Calculated properties

Task: estimate the r²SCAN result for potassium diffusion by exchange with a vacancy in hexagonal zirconium (P6_3/mmc, #194) (on the Zr sublattice, in a pair with one Zr vacancy).
Answer: μ(K) in the lowest-energy state 0 Bohr magnetons, ground-state relaxation volume -0.4 Å^3 and shortest K-Zr distance in the lowest-energy state 3.06 Å